Calculated properties

(0001)-oriented Rh2Al3 surface [No. 164], thickness t = 10.2 Å / HISS / work function 4.51 eV
CoPt4Ni4 [I4/mmm], (100) surface, 4.0 Å film / PBEsol / work function 5.03 eV
(100)-oriented LaPt3Sb surface [No. 107], thickness t = 6.2 Å / PBEsol / work function 3.86 eV
Ag4Cu [I4/m], (110) surface, 13.4 Å film / vdW-DF-C09 / work function 4.14 eV
(110)-oriented HfVAu4 surface [No. 123], thickness t = 4.9 Å / HSE06 (remark: doubtful) / work function 4.52 eV
(10-10)-oriented Sc2TiZn6 surface [No. 191], thickness t = 19.2 Å / PBEsol / work function 4.21 eV
Zr2Mo3Si4 [P21/c], (010) surface, 10.1 Å film / PBEsol / work function 3.77 eV
(110)-oriented CaY4Rh5 surface [No. 123], thickness t = 9.6 Å / HSE12s / work function 3.45 eV
(110)-oriented MoCr surface [No. 227], thickness t = 8.5 Å / r2SCAN / work function 4.67 eV
(100)-oriented Ta4Pt surface [No. 87], thickness t = 10.6 Å / r2SCAN / work function 3.84 eV
MnFe3Co, slab model of the (010) surface, thickness ≈ 8 Å, indices referred to the ordered cell / HSE06 (remark: doubtful) / work function 4.82 eV
(001)-oriented YNiIn2 surface [No. 63], thickness t = 3.6 Å / mBEEF / work function 4.03 eV